| compound | symmetry | case | functional | result |
|---|---|---|---|---|
| S2 Se2 Ta1 W1 | P-6m2 | neutral interstitial lithium atom, cell size N_atoms = 24 | rev-vdW-DF2 | N(E) within ~0.4 eV of E_F 0.338 states/eV per atom |
| B2 nickel monoaluminide | Pm-3m | - | PBEsol | N(E) within ~0.4 eV of E_F 0.443 states/eV per atom |
| Bi3 Ga2 In1 | P3m1 | tin on the gallium site (site 1 of 2), 25% Sn-doped | r2SCAN | N(E) within ~0.4 eV of E_F 0.218 states/eV per atom |
| rock-salt ZrN | Fm-3m | B substituting for N, 1 in 16 | PBEsol | N(E) within ~0.4 eV of E_F 0.316 states/eV per atom |
| A15 Mo3Si | Pm-3n | - | PBEsol | N(E) within ~0.4 eV of E_F 0.449 states/eV per atom |
| Mo1 Nb1 Se4 | P-6m2 | antimony on the selenium site (next to 3 Nb), 1 out of 16 | GFN1-xTB (tight binding) | N(E) within ~0.4 eV of E_F 0.644 states/eV per atom |
| As1 Au2 Ga1 Li4 | R3m | neutral gold antisite on the lithium site (next to 3 As, 4 Au, 3 Ga and 4 Li), cell size N_atoms = 32 | PBEsol | N(E) within ~0.4 eV of E_F 0.237 states/eV per atom |
| lautite (CuAsS) | - | neutral missing arsenic atom, cell size N_atoms = 24 | revTPSS | N(E) within ~0.4 eV of E_F 0.289 states/eV per atom |
| B2 ruthenium aluminide | Pm-3m | neutral interstitial hydrogen atom, cell size N_atoms = 32 | r2SCAN | N(E) within ~0.4 eV of E_F 0.651 states/eV per atom |
| RuB2-type osmium diboride | - | carbon on the boron site, 12.5% C-doped | PBEsol | N(E) within ~0.4 eV of E_F 0.259 states/eV per atom |
| C2 Mo1 Si1 | P6_3mc | phosphorus on the carbon site (3-fold site), 25% P-doped | PW91 | N(E) within ~0.4 eV of E_F 0.541 states/eV per atom |
| Al10 Mo1 W1 | P312 | - | PBEsol | N(E) within ~0.4 eV of E_F 0.191 states/eV per atom |
| Mo3 P5 Ta1 W1 | P3m1 | selenium on the phosphorus site (site 5 of 5), 20% Se-doped | PBEsol | N(E) within ~0.4 eV of E_F 0.492 states/eV per atom |
| cubic perovskite BaMoO3 | Pm-3m | N substituting for O, 16.7% N | r2SCAN | N(E) within ~0.4 eV of E_F 0.347 states/eV per atom |
| C11b NbSi2 | I4/mmm | - | PBEsol | N(E) within ~0.4 eV of E_F 0.342 states/eV per atom |
| D023 zirconium trialuminide | - | zinc on the aluminum site (site 2 of 3), 16.7% Zn-doped | LDA | N(E) within ~0.4 eV of E_F 0.312 states/eV per atom |
| Al3 Pt2 | P-3m1 | nickel on the platinum site, 1 out of 12 | PBE | N(E) within ~0.4 eV of E_F 0.200 states/eV per atom |
| Mo1 Ni1 Si1 | F-43m | gallium on the silicon site, 25% Ga-doped | PBE | N(E) within ~0.4 eV of E_F 1.092 states/eV per atom; spin polarization near the Fermi level 21.45 %; net spin magnetisation per cell 4.724 μB; largest local magnetic moment (spin contribution) 0.866 μB |
| Ag1 Al6 Co3 Ru2 | P-3m1 | - | LDA | N(E) within ~0.4 eV of E_F 0.520 states/eV per atom; largest local magnetic moment (spin contribution) 0.000 μB |
| ThOs2Si2 | I4/mmm | Au substituting for Os, 1 in 10 | PBEsol | N(E) within ~0.4 eV of E_F 0.449 states/eV per atom |
| Ge3Si2C | Cm | - | LAK | N(E) within ~0.4 eV of E_F 0.082 states/eV per atom |
| W2GeSi3 | Amm2 | Bi substituting for Ge, 25% Bi | rev-vdW-DF2 | N(E) within ~0.4 eV of E_F 0.197 states/eV per atom |
| zirconium triselenide | P2_1/m | neutral missing zirconium atom, cell size N_atoms = 32 | LDA | N(E) within ~0.4 eV of E_F 0.326 states/eV per atom |
| tin carbide | Pnnm | - | PBE | N(E) within ~0.4 eV of E_F 0.113 states/eV per atom |
| Ge1 Nb1 Si5 W2 | Cm | neutral germanium antisite on the tungsten site (next to 2 Ge and 8 Si), cell size N_atoms = 27 | PBEsol | N(E) within ~0.4 eV of E_F 0.260 states/eV per atom |
| FeB-type titanium monosilicide | Pnma | magnesium on the titanium site, 25% Mg-doped | PBE | N(E) within ~0.4 eV of E_F 0.552 states/eV per atom |
| Pb2 Rh1 | I4/mcm | - | r2SCAN | N(E) within ~0.4 eV of E_F 0.549 states/eV per atom |
| Al4 Cu1 Ni1 W2 | P4/mmm | niobium on the tungsten site (next to 8 Al and 4 Cu), 25% Nb-doped | PBEsol | N(E) within ~0.4 eV of E_F 0.736 states/eV per atom |
| Li1 Mn1 Pd2 | Fm-3m | neutral missing palladium atom, cell size N_atoms = 32 | PBEsol | N(E) within ~0.4 eV of E_F 0.345 states/eV per atom; spin polarization near the Fermi level -12.65 %; net spin magnetisation per cell 35.93 μB; largest local magnetic moment (spin contribution) 3.868 μB |
| Co2 Fe5 | Fmmm | zinc on the cobalt site, 25% Zn-doped | PBE | N(E) within ~0.4 eV of E_F 0.903 states/eV per atom; spin polarization near the Fermi level -18.56 %; net spin magnetisation per cell 29.01 μB; largest local magnetic moment (spin contribution) 2.607 μB |
| MgSiAs2 | R-3m | neutral Mg vacancy, 52-atom cell | vdW-DF-C09 | N(E) within ~0.4 eV of E_F 0.398 states/eV per atom |
| Pt4 S4 Sb1 Se11 Sn4 | P3m1 | - | r2SCAN+rVV10 | N(E) within ~0.4 eV of E_F 0.239 states/eV per atom |